Computed values

AgInW$_{2}$O$_{8}$ (C2/c) (calculated at 600 K) was studied in r2SCAN meta-GGA, where its κ$_{L}$ along a in a single 100 nm grain equals 1.8 W/(m K), its intragrain lattice thermal conductivity along b for a grain size of 100 nm equals 1.3 W/(m K) and its c-axis κ$_{ph}$ within one 100 nm crystallite equals 2.6 W/(m K).
NaLi$_{2}$LaP$_{2}$ (P$\bar{3}$m1) (calculated at 300 K) was studied in r2SCAN meta-GGA, where its κ$_{L}$ along a in a single 100 nm grain equals 2.5 W/(m K), its intragrain lattice thermal conductivity along b for a grain size of 100 nm equals 2.5 W/(m K) and its c-axis κ$_{ph}$ within one 100 nm crystallite equals 1.2 W/(m K).
CuAlP2S6 (R3) (at 300 K) was studied in r2SCAN+rVV10, where its κ$_{L}$ along a in a single 100 nm grain equals 3.9 W/(m K), its intragrain lattice thermal conductivity along b for a grain size of 100 nm equals 3.9 W/(m K) and its c-axis κ$_{ph}$ within one 100 nm crystallite equals 0.67 W/(m K).
Within r2SCAN meta-GGA, KPd$_{2}$O$_{3}$ (R$\bar{3}$m) (calculated at 300 K) is found to have a κ$_{L}$ along a in a single 100 nm grain of 7.8 W/(m K), an intragrain lattice thermal conductivity along b for a grain size of 100 nm of 7.8 W/(m K) and a c-axis κ$_{ph}$ within one 100 nm crystallite of 1.8 W/(m K).
Within r2SCAN meta-GGA, CaSe2 (I4/mcm) (at 600 K) is found to have a κ$_{L}$ along a in a single 100 nm grain of 1.5 W/(m K), an intragrain lattice thermal conductivity along b for a grain size of 100 nm of 1.5 W/(m K) and a c-axis κ$_{ph}$ within one 100 nm crystallite of 1.1 W/(m K).
La$_{3}$MnGaSe$_{7}$ (P6$_{3}$) (calculated at 300 K) was studied in r2SCAN+rVV10, where its κ$_{L}$ along a in a single 100 nm grain equals 0.74 W/(m K), its intragrain lattice thermal conductivity along b for a grain size of 100 nm equals 0.74 W/(m K) and its c-axis κ$_{ph}$ within one 100 nm crystallite equals 1.2 W/(m K).
Within r2SCAN meta-GGA, Ba$_{3}$GaN$_{3}$ (P6$_{3}$/m) (calculated at 600 K) is found to have a κ$_{L}$ along a in a single 100 nm grain of 0.87 W/(m K), an intragrain lattice thermal conductivity along b for a grain size of 100 nm of 0.87 W/(m K) and a c-axis κ$_{ph}$ within one 100 nm crystallite of 1.4 W/(m K).
Within r2SCAN+U, VO$_{2}$ (C2/m) (calculated at 600 K) is found to have a κ$_{L}$ along a in a single 100 nm grain of 4.8 W/(m K), an intragrain lattice thermal conductivity along b for a grain size of 100 nm of 8.0 W/(m K) and a c-axis κ$_{ph}$ within one 100 nm crystallite of 8.6 W/(m K).